With r²SCAN, we obtain for an O vacancy filled by one H in amorphous SnO2 (averaged over sites) (remark: a learned potential made the glass; not checked against measurements; leaves out levels buried in the valence band, so may be too shallow; some of its traps are shallow in r2SCAN, and may ionise in a larger cell) an occupied Kohn-Sham defect level with respect to the conduction band edge, charge -1 of -0.13 eV. With LAK ΔSCF on r²SCAN geometries, we obtain for a random atom in amorphous indium-zinc oxide (1:3 In:Zn) (in the absence of defects) (remark: not checked against measurements; a learned potential made the glass) a mean shift in O 1s core-electron binding energy (ΔCEBE) across 56 sites, measured from the oxygen average in the defect-free film of 0.06 eV, a minimum ΔEB(O 1s) over 56 sites, referenced to the mean for O in the defect-free film of -0.66 eV, an O 1s core-level binding energy shift relative to the O average in the defect-free film (maximum over 56 sites) of 0.62 eV, an O 1s XPS BE shift variability between sites (1 SD, n = 56) of 0.29 eV, a site-averaged oxygen 1s core-electron binding energy shift (ΔCEBE) for the 13 sites bonded to 2 indium and 2 zinc atoms, relative to the oxygen mean in the defect-free film of 0.08 eV and a site-averaged oxygen 1s core-electron binding energy shift (ΔCEBE) for the 4 sites bonded to 3 indium and 1 zinc atoms, relative to the oxygen mean in the defect-free film of 0.12 eV. With HSE06-D3(BJ)//r²SCAN+rVV10, we obtain for the ligand transfer F* + GeCl4 → Cl* + GeFCl3, which hands Cl to a top Zn atom (originally bonded to 5 F) on ZnF2(110) (1.65 nm² cell) (remark: not checked against measurements) a pre-reaction adsorption energy, negative for a bound state of -0.79 eV, an overall reaction energy, separated reactants to separated products of -0.02 eV, an energy of the adsorbed products relative to the separated reactants, before desorption of -0.52 eV, a desorption energy of the product molecule of 0.50 eV and a net reaction energy including product desorption, relative to the separated reactants, for the lowest-energy surface form found of -0.13 eV. With r²SCAN, we obtain for an O atom (bonded to 2 In and 2 Zn; to 1 In and 3 Zn without the defect; 2.54 Å from the defect) at interstitial H (charge -1; as a hydroxyl; nearest metals Zn at 2.3 Å, In at 2.5 Å, Zn at 2.5 Å, Zn at 2.7 Å and In at 3.0 Å) in amorphous indium-zinc oxide (1:1 In:Zn) (remark: such values missed their lab check; a learned potential made the glass; it may ionize in a larger cell; metals trap two of the electrons, and in HSE06 such forms are almost never as stable as charge +1; includes a lasting rearrangement of the glass) a ¹⁷O C_Q of 2.15 MHz and a quadrupole asymmetry parameter η of 0.31. With PBEsol ΔSCF on r²SCAN+rVV10 geometries, we obtain for a C atom (bonded to O and 3 C; one of 4 alike) of intact adsorbed Hf(OtBu)4 on adsorbate-free Ru(0001) (at a coverage of 0.63/nm²) (remark: not checked against measurements) a core-level C 1s binding-energy shift (relative to C bonded to O and 3 C in gaseous Hf(OtBu)4, after adding the adsorbate-free surface's work function) of -0.17 eV. With PBEsol ΔSCF on r²SCAN+rVV10 geometries, we obtain for a C atom (in C3H8N; bonded to 3 H and N) of the adsorbed product of the step Hf(NEtMe)4 → Hf(NEtMe)3* + NEtMe* on adsorbate-free Ge(100) with buckled Ge-Ge dimers in a p(2×2) arrangement (at a coverage of 0.78/nm²) (remark: not checked against measurements; the product may have lower forms) a C 1s binding-energy shift relative to gas-phase Hf(NEtMe)4 (C bonded to 3 H and N), averaged over 4 atoms of this kind of -0.70 eV. Calculations on I-doped ZnO (P63mc, 6.25% of O sites substituted, 2.6×10²¹ cm⁻³) (neutral dopants on a regular lattice, r2SCAN cell of the dopant-free crystal, SOC off) with TASK on r²SCAN geometries (remark: not checked against measurements; the structure may be peculiar to so small a cell) yield a free-electron-to-donor ratio n/ND of 1. With optB88-vdW on rev-vdW-DF2 geometries, we obtain for an ordered monolayer of the phosphonic acid C12H24F3O3P (R-PO(OH)2 → RPO3H* + ½ H2, R = 12,12,12-trifluorododecyl) on bare Ir(111) substrate (surface density 3.93 molecules per nm², 1 in each cell) (remark: not checked against measurements; a thicker slab probably binds a little more strongly) an energy of reaction per attached molecule starting from the unfunctionalised substrate and the gas (negative if downhill) of -2.79 eV. Calculations on an O atom (bonded to 3 Ga and 1 Zn; 2.96 Å from the defect) at interstitial H (charge -1; as H on metal; nearest metals Ga at 1.7 Å, Zn at 1.8 Å, Ga at 2.8 Å, Ga at 3.0 Å and Ga at 3.1 Å) in amorphous In-Ga-Zn oxide (In:Ga:Zn = 1:4:1) with HSE06 on r²SCAN geometries (remark: such values missed their lab check; a learned potential made the glass; usually not the lowest form at this charge) yield a ¹⁷O C_Q of 3.94 MHz. With PBEsol on HSE06 geometries, we obtain for C_O-F_O in ferroelectric orthorhombic HfO2 (charge 0, spin 1/2, on the O site with 3 Hf at a mean 2.10 Å and the O site with 4 Hf at a mean 2.18 Å, about C1 symmetry, nucleus: F with 3 Hf at 2.19 to 2.29 Å and 1 O at 2.44 Å, part of the defect, 2.79 Å from the atom with the most spin) (remark: this charge is never the stable one; the electron may be partly the host's own) a net spin within the atom's Voronoi cell of 0.001 electrons. With r²SCAN on r²SCAN+rVV10 geometries, we obtain for a surface Pt atom (bonded to 9 Pt, and to Cl of the adsorbate; level with the adsorbate-free surface's top heavy atom; one of 4 alike) beside the adsorbed product of the step AlCl3 → AlCl2* + Cl* on adsorbate-free Pt(111) (at a coverage of 0.94/nm²) (remark: the program warned about the relaxation's electronic state; the product may have lower forms) a ground-state partial charge on Pt from Bader analysis of 0.05 e, an atoms-in-molecules (AIM) charge on Pt with the core vacancy present and its charge counted of 0.10 e and a spread of initial-state Pt 4f7/2 binding-energy shifts over like sites (maximum minus minimum) of 0.05 eV. Calculations on the second intermediate in the aqueous cleavage of the Si-Si bond of Si(OH)3-Si(OH)3 (a cluster model of silicon) by OH⁻ (3 further explicit waters, etchant at 1 mol/L, associative path; at this point: with the bond broken and a new group on the center) with B3LYP-D4/C-PCM yield a distance between the central Si and the leaving Si of 4.091 Å.